Simulation summary

## borosilicate glass (Si<sub>30</sub>B<sub>8</sub>O<sub>72</sub> model, Si:B = 15:4), one HF molecule, at one cell's lowest site, centred 2.64 Å from the nearest atom of the undisturbed glass, closest contact H to O 1.69 Å, at rest
r2SCAN+rVV10 results
remark: the glass is a bond-switching model
q<sub>Bader</sub>(molecule): -0.04 e
intramolecular bond distance: 0.952 Å
displacement of the most displaced atom of the amorphous host: 0.07 Å
glass strain energy: 0.06 eV

## bare RuAl(110), ordered monolayer of the amine C4H11N (R-NH2 → RNH2*, R = butyl), 3.99 molecules per nm², 1 per cell
r2SCAN+rVV10 on rev-vdW-DF2 geometries results
remark: this kind of calculation missed its lab check; r2SCAN+rVV10's magnetism here may be an artefact; such changes were mostly too negative
work function change upon coating: -2.67 eV

## amorphous oxide with a metal composition of In:Ga:Zn = 10:1:1, In atom (bonded to 5 O; 3.30 Å from the defect) at interstitial H (charge +1; as a hydroxyl; nearest metals In at 2.8 Å, In at 2.9 Å, In at 2.9 Å, In at 3.0 Å and In at 3.0 Å)
DFT-r2SCAN results
remark: such values missed their lab check, which had only other elements; a learned potential made the glass; includes a lasting rearrangement of the glass
¹¹⁵In nuclear quadrupole coupling constant (C_Q): 214 MHz
η (EFG): 0.51

## SiHI2 adsorbed on Ru/Si-terminated CsCl-type RuSi(110) precovered with 2.1 tmm per nm², 0.97 nm² cell, tmm: trimethylenemethane
RPBE//rev-vdW-DF2 results
remark: the same calculation in rev-vdW-DF2 missed its lab check on clean surfaces
formation energy relative to HI(g), SiH<sub>4</sub>(g) and H<sub>2</sub>(g): -1.97 eV
change in adsorption energy relative to the clean surface (positive = weaker binding): 0.18 eV

## aqueous [WO2(C4H3O5)(OH)]²⁻, octahedral, singlet, ligand bound by 1 alcohol O and 2 carboxyl O; ligand, in any protonation state: L-malate
B3LYP-D4/C-PCM with 12 explicit outer waters results
average W–O_alc distance: 1.975 Å
avg. d(W–O_carboxyl): 2.249 Å
average W–O(oxo) bond length: 1.751 Å
average W–OH bond length: 1.923 Å
number of H-bonds donated to outer-shell waters: 1
H-bond count with outer waters (solute as acceptor): 10

## beta-gallia (C2/m), Pb at the Ga position (PbGa), charge 0, spin 1/2, on the Ga site with 6 O at a mean 2.00 Å, about Cs symmetry, nucleus: Pb with 6 O at 2.19 to 2.35 Å, part of the defect and with the most spin
r2SCAN on HSE06 geometries results
remark: this charge is never the stable one
atomic spin population (Voronoi partitioning): 0.275 electrons

## the reaction CCH2CHCCCHCHC* → CCH2CHCC* + CHCHC* on Ir(100)
rev-vdW-DF2 results
remark: this method missed its lab check
forward barrier E<sub>a</sub>,fwd, referenced to the adsorbed reactant: 1.76 eV

## fluorite calcium difluoride, migration of the Sn interstitial, path: the lowest for long-range travel, charge 0
DFT-PBEsol results
remark: depends on the cell's size; a rival form or path lies close; not checked against measurements
migration volume (positive if pressure raises the barrier): 5.4 Å³
strain derivative of the migration barrier for biaxial strain in the (001) plane (tensile positive), minimum over orientations: -120 meV/%
rate of change of the diffusion barrier with equibiaxial tensile strain in the (001) plane, highest value over orientations: 58 meV/%
lower limit over orientations of the slope of hopping barrier versus tensile strain, uniaxial loading along [110]: -147 meV/%
upper limit over orientations of the slope of hopping barrier versus tensile strain, uniaxial loading along [110]: 85 meV/%

## H interstitial in an amorphous Sn-Zn mixed oxide (Sn:Zn = 2:1 by moles of metal)
DFT-r2SCAN results
remark: a learned potential made the glass; not checked against measurements; the RPA puts such levels lower in energy; some of its traps are shallow in r2SCAN, and may ionise in a larger cell
standard deviation of the (+1/-1) charge transition level over sites: 0.34 eV
standard deviation of the (+1/-1) charge transition level over sites, after any downhill hop in each charge state: 0.29 eV

## elementary step Si<sub>3</sub>H<sub>8</sub>* → SiH<sub>3</sub>SiH<sub>2</sub>* + SiH<sub>3</sub>* on the Si-terminated tetragonal MoSi<sub>2</sub>(112) slab bearing 2.4 (CH<sub>3</sub>)<sub>3</sub>CN species per nm², 1.65 nm² cell
optB88-vdW//rev-vdW-DF2 results
remark: the same calculation in rev-vdW-DF2 missed its lab check on clean surfaces' barriers; the barrier may be too high, as the path starts above the reactants' lowest state; the layer rearranges into a higher form than its reference, and a lower one may exist; only an estimate, as no saddle converged; the clean surface's cell may differ in width
ΔE<sub>TS</sub> relative to the clean surface (gas-phase reference for both): 1.05 eV

## gaseous GaCl2(OSiMe3), name: dichloro(trimethylsiloxo)gallium
G0W0@ωB97X-D3(BJ)//ωB97X-D3(BJ) results
remark: not checked against measurements
binding energy of the occupied level numbered 8 from the HOMO, degenerate sets counted once: 13.7 eV
binding energy of the occupied level numbered 9 from the HOMO, degenerate sets counted once: 14.2 eV
binding energy of the occupied level numbered 10 from the HOMO, degenerate sets counted once: 14.7 eV
binding energy of the occupied level numbered 11 from the HOMO, degenerate sets counted once: 15.4 eV
binding energy of the occupied level numbered 12 from the HOMO, degenerate sets counted once: 17.2 eV
binding energy of the occupied level numbered 13 from the HOMO, degenerate sets counted once: 22.2 eV

## rutile titanium(IV) oxide, Ni at the Ti position (NiTi), charge +2, spin 1, about Cs symmetry, nucleus: Ti with 6 O at 1.81 to 2.20 Å, 2.2 Å from the atom with the most spin
DD-PBE0 on HSE06 geometries results
remark: not checked against measurements; a lower, rearranged state exists; the ground state is unsure; the sign means little, as η is near 1
⁴⁷Ti QCC: -27.2 MHz